Calculated properties

r2SCAN predicts that ScVWO$_7$ in P2$_1$3, #198 has an atomic volume of 18 Å³ per atom.
r2SCANh predicts that AgMnFeO$_4$ in P2/c, #13 has an atomic volume of 13 Å³ per atom.
r2SCAN+rVV10 predicts that CuNi$_4$Se$_5$ in C2/m, #12 has an atomic volume of 16 Å³ per atom.
r2SCAN gives WMo$_2$Ni$_3$Si$_3$ in Pnma, #62 an atomic volume of 13 Å³ per atom.
r2SCAN+rVV10 predicts that Y$_2$CoSe$_4$ in Fd$\bar{3}$m, #227 has an atomic volume of 26 Å³ per atom.
r2SCAN gives SrMg$_2$O$_3$ in Cmcm, #63 an atomic volume of 13 Å³ per atom.
r2SCAN+rVV10 predicts that Co2GaTaS6 in P63/mmc has an atomic volume of 17 Å³ per atom.
r2SCAN predicts that PtSc2ZrO6 in Cmmm has an atomic volume of 12 Å³ per atom.
r2SCAN+rVV10 predicts that Sr$_2$HgSn in Fm$\bar{3}$m, #225 has an atomic volume of 32 Å³ per atom.
r2SCAN predicts that GeMoO$_4$ in P2$_1$/c, #14 has an atomic volume of 10 Å³ per atom.
r2SCAN gives Ca$_2$CuIn in I4/mcm, #140 an atomic volume of 27 Å³ per atom.
r2SCAN gives C14 HfFe$_2$ an atomic volume of 15 Å³ per atom.
r2SCAN+rVV10 gives RuSi$_2$O$_7$ in P1, #1 an atomic volume of 13 Å³ per atom.
r2SCAN predicts that In7Ge3 in P-3 has an atomic volume of 26 Å³ per atom.
r2SCAN+U gives SrLa$_2$MnO$_6$ in P2$_1$/m, #11 an atomic volume of 14 Å³ per atom.
r2SCAN gives SrTiF$_6$ in I4/m, #87 an atomic volume of 19 Å³ per atom.